Calculated properties

According to r2SCAN+D4, Cs3KAu2P2 (Pm) has a hole mass (harmonic mean over directions) of 1.292 m_e.

According to TASK, Cs2ZnF4 (I4/mmm) (remark: doubtful) has a hole mass (harmonic mean over directions) of 4.815 m_e.